r2SCAN predicts that Pb on Cd's site in zinc-blende CdTe [F-43m] (charge 0) has a ⟨q_Bader⟩ over 4 Te atoms at 3.1 Å from the defect centre of -0.63 e, a ⟨q_Bader⟩ over 11 Cd atoms at 4.7 Å from the defect centre of 0.59 e and a ⟨q_Bader⟩ over 4 Te atoms at 5.4 Å from the defect centre of -0.60 e.